Crystal; Space group; System; Theory; Remark; Transition level above valence band (0/-1) [eV]; Transition level below conduction band (0/-1) [eV]
InAl3P4; P-43m; Ca on In's site, an ordered alloy; hybrid DFT (HSE06); "not converged with the cell's size; a lower state may be missing; the host's gap may be too narrow; not checked against measurements"; 0.39; 2.01